DFT results

When Ge-doped cubic BN (F-43m) with 3.12% of the N sites substituted (2.7×10²¹ cm⁻³) (periodic array of neutral dopants, at the undoped r2SCAN lattice, site symmetry 3m, no spin-orbit coupling) is calculated with TASK on r²SCAN geometries (remark: not checked against measurements; another form is close in energy, and other methods may prefer it), the calculated mean energy of the lowest minority-spin impurity band in the gap (above the valence band edge) is 2.15 eV, the calculated bottom of the lowest minority-spin impurity band in the gap (above the valence band edge) is 1.89 eV, the calculated top of the lowest minority-spin impurity band in the gap (above the valence band edge) is 2.44 eV, the filling of the lowest minority-spin impurity band in the gap is 100 %, the share on Ge of the lowest minority-spin impurity band in the gap is 35 % and the share on Ge's neighbors of the lowest minority-spin impurity band in the gap is 27 %.
We ran LAK on r²SCAN geometries on heavily tin-doped GaN (P63mc, 2.78% of the nitrogen replaced, 1.2×10²¹ dopant atoms/cm³) (periodic array of neutral dopants, at the undoped r2SCAN lattice, no spin-orbit coupling) (remark: not checked against measurements) and found that its calculated mean energy of the lowest minority-spin impurity band in the gap (above the valence band edge) is 1.42 eV, its calculated bottom of the lowest minority-spin impurity band in the gap (above the valence band edge) is 1.36 eV, its calculated top of the lowest minority-spin impurity band in the gap (above the valence band edge) is 1.44 eV, its filling of the lowest minority-spin impurity band in the gap is 100 %, its share on Sn of the lowest minority-spin impurity band in the gap is 34 % and its share on Sn's neighbors of the lowest minority-spin impurity band in the gap is 23 %.
When Cd-doped cubic BN (F-43m) with 1.56% of the B sites substituted (1.3×10²¹ cm⁻³) (periodic array of neutral dopants, at the undoped r2SCAN lattice, no spin-orbit coupling) is calculated with r2SCAN (remark: not checked against measurements; the valence band edge is ill-defined), the calculated mean energy of the lowest minority-spin impurity band in the gap (above the valence band edge) is 0.32 eV, the calculated bottom of the lowest minority-spin impurity band in the gap (above the valence band edge) is 0.13 eV, the calculated top of the lowest minority-spin impurity band in the gap (above the valence band edge) is 0.85 eV, the filling of the lowest minority-spin impurity band in the gap is 98 %, the share on Cd of the lowest minority-spin impurity band in the gap is 24 % and the share on Cd's neighbors of the lowest minority-spin impurity band in the gap is 46 %.